Simulation summary

According to DFT-r2SCAN, trigonal AgPd2Te3 (P-3m1) has a reflectance dip wavelength of 540 nm and a R at the reflectance dip of 58 %.